First-principles data

CrIr2O6 [No. 136]
functional: r²SCAN+U
shear modulus: 112 GPa
Young's modulus: 295 GPa